First-principles data

## MgGeN2 in Cm
r2SCAN results
electron band mass: 0.23 m₀

## Pb3GeO6 in R-3
TPSS results
electron band mass: 2.29 m₀